Computed values

C (space group Fd-3m), N on C's site next to Sn on C's site, charge 0, Cs symmetry
functional: r2SCAN meta-GGA
average N–C bond length over 2 bonds to the defect N: 1.405 angstrom
total spin magnetic moment: 1 μB